DFT results

a-SiO2 (4.1 OH/nm²), reaction O-H* + Hf(NMe2)4 → O-Hf(NMe2)3* + HNMe2 (Hf(NMe2)4 = tetrakis(dimethylamido)hafnium) at a full inhibitor layer of acetic acid (bound by AcOH + OH* → C2H3O2* + H2O; 3.4 per nm²), 1.45 nm² slab cell, gas phase at 10 Pa
functional: transition-state theory on HSE06-D3(BJ)//r²SCAN+rVV10
remark: not checked against measurements; from a constrained structure, not a true saddle; one patch of a glass that a learned potential made; the slab has a lower form; with estimated vibrations
log10 of net reaction events per site per second at 150 °C, disregarding competing reactions: -9.8
log10 of net reaction events per site per second at 250 °C, disregarding competing reactions: -9.0
log10 of net reaction events per site per second at 350 °C, disregarding competing reactions: -8.4